| crystal | space group | method | result |
|---|---|---|---|
| La₃RuBr₃ | I4₁32, cubic | r2SCAN+rVV10 | interband ε2 at 0.5 eV 12; interband ε2 at 0.75 eV 8.7; interband ε2 at 1 eV 5.2; interband ε2 at 1.25 eV 2.1; interband ε2 at 1.5 eV 4.0; interband ε2 at 2 eV 6.0 |
| Li2TlMnCl6 | P-1 | r2SCAN+U+rVV10 | energy separation between the spin-up and spin-down valence band maxima 0.62 eV; conduction band edge splitting ΔEc between spin channels 2.69 eV |